| crystal | system | theory | remark | lowest-formation-energy charge state at the VBM of orthorhombic Hf₀.₅Zr₀.₅O₂ [e] | preferred charge state with EF at the bottom of the conduction band of orthorhombic Hf₀.₅Zr₀.₅O₂ [e] |
|---|---|---|---|---|---|
| O_i near the o-Hf₀.₅Zr₀.₅O₂(100)/a-SiO₂ interface | 4.8 Å inside a-SiO₂ from interface 1, Si coordination number 2 (q = 0) and 2 (q = -2) | HISS | one site in one model; shallow levels aren't counted; the defect moves or rebonds away from this site; its depth differs with its charge | 0.00 | -2 |